Sr-Sc-Rh-Sn compound Sr2ScRh4Sn3 in No. 115 by r²SCAN → colour CIELAB (L*) 74, colour CIELAB (a*) 0.00, colour CIELAB (b*) -4, colour CIELAB (C*) 4
LaNbRu2 in P4/mmm by r²SCAN → colour CIELAB (L*) 80, colour CIELAB (a*) 0.00, colour CIELAB (b*) 3, colour CIELAB (C*) 3
vanadium cobalt silicide (V2Co3Si) in No. 194 by r²SCAN → colour CIELAB (L*) 80, colour CIELAB (a*) 0.00, colour CIELAB (b*) -5, colour CIELAB (C*) 5
Sr-Ca-Pd compound Sr2CaPd9 in No. 166 by r²SCAN → colour CIELAB (L*) 80, colour CIELAB (a*) -1, colour CIELAB (b*) 6, colour CIELAB (C*) 6
Ca2InSbN in P4/mmm by r²SCAN → colour CIELAB (L*) 75, colour CIELAB (a*) -2, colour CIELAB (b*) -8, colour CIELAB (C*) 8
BaNbTeO6 in No. 163 by r²SCAN → colour CIELAB (L*) 50, colour CIELAB (a*) 1, colour CIELAB (b*) 30, colour CIELAB (C*) 30
Zr-V-Mo compound Zr2V3Mo in No. 166 by r²SCAN → colour CIELAB (L*) 84, colour CIELAB (a*) -1, colour CIELAB (b*) 1, colour CIELAB (C*) 2
Zr-Ru-Cu compound Zr4Ru3Cu in No. 47 by r²SCAN → colour CIELAB (L*) 77, colour CIELAB (a*) 5, colour CIELAB (b*) 6, colour CIELAB (C*) 7
copper cobalt titanium sulfide (CuCoTiS4) in No. 74 by r²SCAN → colour CIELAB (L*) 71, colour CIELAB (a*) -3, colour CIELAB (b*) 5, colour CIELAB (C*) 5
zirconium rhodium germanide (Zr4RhGe) in No. 97 by r²SCAN → colour CIELAB (L*) 80, colour CIELAB (a*) 5, colour CIELAB (b*) 5, colour CIELAB (C*) 7
Pd-Ag-Au compound Pd3Ag4Au in No. 71 by r²SCAN → colour CIELAB (L*) 82, colour CIELAB (a*) 2, colour CIELAB (b*) 5, colour CIELAB (C*) 5
La-Y-Mg compound La4YMg in No. 123 by r²SCAN → colour CIELAB (L*) 84, colour CIELAB (a*) 0.00, colour CIELAB (b*) -1, colour CIELAB (C*) 1
TaW14Mo in Cmmm by r²SCAN → colour CIELAB (L*) 79, colour CIELAB (a*) 0.00, colour CIELAB (b*) 3, colour CIELAB (C*) 3
Y2Ni3Zn in P63/mmc by r²SCAN → colour CIELAB (L*) 84, colour CIELAB (a*) 0.00, colour CIELAB (b*) 6, colour CIELAB (C*) 6
yttrium niobium silicide (YNbSi) in No. 139 by r²SCAN → colour CIELAB (L*) 76, colour CIELAB (a*) -2, colour CIELAB (b*) 1, colour CIELAB (C*) 3
zirconium copper antimonide (Zr2CuSb3) in No. 115 by r²SCAN → colour CIELAB (L*) 71, colour CIELAB (a*) 2, colour CIELAB (b*) 0.00, colour CIELAB (C*) 2